First-principles data

Task: estimate the HSE06 on r2SCAN geometries result for an In atom (neighbours O at 2.04, 2.06, 2.08 and 2.14 Å; nearest metal Ga at 2.87 Å; 2.43 Å from the defect) at an O vacancy (charge +2; the missing O was bonded to 2 In and 1 Ga; nearest metals Ga at 1.9 Å, In at 2.4 Å, In at 2.6 Å, Ga at 3.5 Å and Ga at 3.5 Å) in a-InGaZnO<sub>4</sub> obtained at a quenching rate of 270 K ps⁻¹ (remark: such values missed their lab check, which had only other elements; a learned potential made the glass).
Answer: quadrupole coupling C_Q of ¹¹⁵In 302 MHz and field-gradient asymmetry η 0.62